| Compound | Symmetry | System | Method | Remark | Result |
|---|---|---|---|---|---|
| InGaZnO4 | P2/m | Au on Ga's site, Ga and Zn ordered in rows, charge +1, spin 1/2, about Cs symmetry, nucleus: Ga with 5 O at 1.89 to 2.10 Å, 2.1 Å from the atom with the most spin | r2SCAN on HSE06 geometries | - | nuclear quadrupole coupling constant (NQCC) of gallium-69 19.5 MHz; net spin within the atom's Voronoi cell -0.005 electrons |
| wurtzite GaN | P6₃mc, #186 | W interstitial (Wᵢ), charge +3, spin 1/2, about Cs symmetry, nucleus: Ga with 4 N at 1.88 to 2.10 Å and 1 Ga at 2.49 Å, 3.75 Å from the atom with the most spin, mean of 2 alike | DFT-HSE06 | - | nuclear quadrupole coupling constant (NQCC) of gallium-69 -47.4 MHz; nuclear quadrupole coupling asymmetry η 0.79; net spin within the atom's Voronoi cell 0.004 electrons; PAW-sphere s spin population of the atom 0.001 electrons; local p-channel spin population (PAW-sphere projection) 0.002 electrons |
| β-Ga₂O₃ | C2/m, #12 | substitutional C impurity at the O site (C_O), charge +3, spin 1/2, on the O site with 3 Ga at a mean 1.91 Å, about C1 symmetry, nucleus: Ga with 5 O at 1.88 to 2.04 Å, 2.48 Å from the atom with the most spin | PBEsol on HSE06 geometries | this charge is never the stable one | nuclear quadrupole coupling constant (NQCC) of gallium-69 23.3 MHz; net spin within the atom's Voronoi cell 0.034 electrons |